Task: estimate the r²SCAN+rVV10 result for a surface Ge atom (bonded to H and 2 Ge, and to F of the adsorbate; 0.1 Å above the adsorbate-free surface's top heavy atom; one of 2 alike) beside reacted XeF2 (split into Xe (with no bond to the surface) and 2 × F (on Ge)) on H/Ge(100)-(2×1) (1 ML, one H per dimer atom) (coverage 0.78 × 10¹⁴ cm⁻²) (remark: other products may be lower).
Answer: r(Ge-H) 1.52 Å, germanium–germanium bond length 2.44 Å and surface–adsorbate Ge–F bond length 1.80 Å

Q: What does r²SCAN+rVV10 give for a surface Ge atom (bonded to H, Si and Ge, and to C of the adsorbate; 1.4 Å below the adsorbate-free surface's top heavy atom) beside reacted hexafluoroacetylacetone (enol) (inserted into a surface Ge-Si bond) on OH/H-terminated Si<sub>0.5</sub>Ge<sub>0.5</sub>(100) (OH on Si and H on Ge of each dimer, alternating sides along the row) (coverage 0.82 × 10¹⁴ cm⁻²) (remark: one random arrangement of the alloy; other products may be lower)?
A: The r(Ge-H) is 1.55 Å, the r(Ge-Si) is 2.41 Å, the germanium–germanium bond length is 2.44 Å and the surface–adsorbate Ge–C bond length is 2.06 Å.